We ran PBEsol on ferroelectric orthorhombic (Pca2_1) HfO2 with 3.12% uncompensated oxygen vacancies (per O site) (clamped to the polar phase's (111) plane at +2% biaxial strain, in its own lowest orientation, Hf32O62 cell) (remark: not checked against measurements) and found that its ΔE relative to the polar Pca2_1 film is 0.0 meV per formula unit.
When polar orthorhombic (Pca21) HfO2 with Ca on 6.25% of the cation sites and compensating vacancies on 3.12% of the O sites (clamped to the polar phase's (111) plane at +2% biaxial strain, in its own lowest orientation, one quasi-random Hf30Ca2O62 cell) is calculated with r²SCAN (remark: not checked against measurements), the ΔE relative to the polar Pca2_1 film is 0.0 meV per formula unit.